PBE+D3(BJ) gives a V_Se⁰ center (site 4 of 10) in Hf2 Se10 Ta2 Ti1 (space group P3m1, no. 156) (45-atom simulation cell) a DOS near EF (about ±0.4 eV) of 0.434 states/eV per atom.
DFT-PBE predicts that an O_i⁰ center in ordered Ta0.5Nb0.5C (space group R-3m, no. 166) (28-atom simulation cell) has a DOS near EF (about ±0.4 eV) of 0.317 states/eV per atom.
DFT-PBEsol gives a Cd_Ir center in Ge1 Ir1 La1 (space group I41md, no. 109) (site fraction 1/10) a DOS near EF (about ±0.4 eV) of 0.680 states/eV per atom.
DFT-PBEsol predicts that Pd1 Pt1 Si2 (space group Pmc21, no. 26) (biaxially strained by +2.4% in the ordered crystal's own (010) plane) has a DOS near EF (about ±0.4 eV) of 0.244 states/eV per atom.